crystal  case  theory  remark  C_Q (e²qQ/h) of ¹⁷O [MHz]  η_Q
InGaZnO4 quenched into the amorphous state at 3 K ps⁻¹  O atom (bonded to 1 In and 2 Ga; 3.27 Å from the defect) at an O vacancy holding one H (charge -1; as H on metal; the missing O was bonded to 2 In and 1 Zn; nearest metals In at 1.8 Å, In at 1.8 Å, Zn at 2.0 Å, Ga at 3.0 Å and Ga at 3.4 Å)  r2SCAN  such values missed their lab check; a learned potential made the glass; metals trap two of the electrons, and in HSE06 such forms are almost never as stable as charge +1  5.25  0.79
a-In–Ga–Zn–O with cation ratio In:Ga:Zn = 1:3:6  O atom (bonded to 1 In, 1 Ga and 2 Zn; 3.09 Å from the defect) at an O vacancy (charge 0; the missing O was bonded to 1 Ga and 2 Zn; nearest metals Zn at 1.6 Å, Ga at 1.6 Å, Zn at 2.2 Å, Zn at 2.6 Å and Ga at 3.3 Å)  r2SCAN  such values missed their lab check; a learned potential made the glass  -2.57  0.36